YRh2Zn2 [P4/mbm], (1 0 0) slab, 18.0 Å thin film / PET-MAD-S 1.6 (machine-learned potential) / γ_surf: 1.82 J m⁻²
BaBiO3 [R3] / HSE06 / computed width of the largest electronic gap close to E_F: 2.933 eV / computed E_gap (HOMO-LUMO): 2.933 eV
Ba2SrCa [P4mm] / PBEsol (remark: without LO-TO splitting) / highest optical phonon frequency at Γ: 127 1/cm
MoCo3Si4 [R3], substitutional gallium on the silicon site (next to 6 Co, 1 Mo and 6 Si), 1 out of 16 / MACE-MPA-0 (machine-learned potential) / ΔE_sub: 0.76 eV
Ba2Bi2LiAgS2Se4 [Amm2] / PET-OMAD-S+D3(BJ) (machine-learned potential) / bulk modulus B_0: 53 GPa
CdHg4Se2S3 [C2] / r2SCAN / computed VBM–CBM gap: 0.00 eV
SrPtTeO6 [P312], neutral interstitial xenon, 27-atom simulation cell, with respect to the elemental phases / rMS-RPBEl / defect formation enthalpy ΔH_f: 5.90 eV
Ga2PAs [P1], Al substituting for Ga (site 3 of 4), under +2% of biaxial strain in the (010) plane ({110} on the underlying cubic axes), 1 in 16 / r2SCAN (remark: doubtful) / ΔE_sub: -0.39 eV
Ga5P2AsSb2 [Imm2], (1 0 0) slab, 8.1 Å thin film / SG4 / electron affinity (EA): 3.98 eV
Ag11CuSn3Sb [Pmm2], neutral tin vacancy (next to 12 Ag), 32 atoms/cell / r²SCAN+SOC / electronic DOS in a window of about ±0.4 eV centered on the Fermi energy: 0.280 states/eV per atom
PbGeN6Br2 [Pm] / SevenNet-l3i5 (machine-learned potential) / highest Gamma-point phonon wavenumber of the calculated cell: 2215 1/cm
YNi2Al2 [I4/mmm] / PBEsol / wavenumber of the lowest-lying optical phonon at the Brillouin zone centre (negative if imaginary): 138.7 1/cm